Calculated properties

| compound | case | functional | remark | result |
|---|---|---|---|---|
| the reaction SiF4* → SiF3* + F* on Si-terminated hexagonal MoSi2(10-11) | - | rev-vdW-DF2 | not checked against measurements | ΔE_rxn (species adsorbed separately) -0.29 eV |
| amorphous SiO2 with a surface concentration of 1.4 free –OH sites/nm² | etch step (*O)3Si(OH) + HF(g) → (*O)3SiF + H2O(g) (HF replacing OH), at the Si that starts bonded to O at 1.62, O at 1.64, O at 1.64 and O at 1.66 Å, whose 1.62 Å bond breaks, 1.45 nm² cell | r2SCAN+rVV10 | not checked against measurements; one patch of a glass that a learned potential made; one site of one small amorphous model; other bonds change too; the surface is metastable, as it has a lower form | overall reaction energy (isolated reactants to isolated products) -0.42 eV; energy of reaction from infinitely separated reactants to surface-bound products prior to desorption -0.78 eV; E_des of the gaseous product 0.36 eV |
| clean Ru(0001) surface | reaction RuO4 → RuO3* + O* at a full inhibitor layer of benzotriazole (bound by benzotriazole → C6H5N3*; 1.9 per nm²), 1.57 nm² cell | rev-vdW-DF2//r2SCAN+rVV10 | not checked against measurements | reaction energy to the adsorbed products, relative to the separated reactants -4.22 eV |
| loss of one Br atom from adsorbed AlHBr to the Al/Sc-terminated Al3Sc(111) surface, leaving AlH* and Br* | - | RPBE//rev-vdW-DF2 | this method puts whole depositions too far uphill | ΔE_rxn (species adsorbed separately) 0.13 eV |
| decomposition of adsorbed Al(CH3)Cl2 to adsorbed AlCl2 and adsorbed CH3 on the Mo(321) surface | - | r2SCAN+rVV10//rev-vdW-DF2 | this method puts whole depositions too far uphill | ΔE_rxn (species adsorbed separately) -0.59 eV |
| bare TiN(100) | reaction SiMe3(NHSiMe3) → C6H18NSi2* + H* (by C-H scission, with the H going to the surface's N; SiMe3(NHSiMe3) = hexamethyldisilazane), 1.16 nm² cell | r2SCAN+rVV10 | not checked against measurements | reaction energy to the adsorbed products, relative to the separated reactants -0.17 eV |
| cyclo[CCH(O)CHCHCHCH2]* + O* → cyclo[CCH(O)CHCHCHCH]* + OH* on Rh(211) | - | rev-vdW-DF2 | not checked against measurements | ΔE_rxn (species adsorbed separately) -0.41 eV |
| reaction CH2CHCHCH2* + O* → CH2CHCCH2* + OH* on the Ir(111) surface | - | rev-vdW-DF2 | not checked against measurements | ΔE_rxn (species adsorbed separately) -0.07 eV |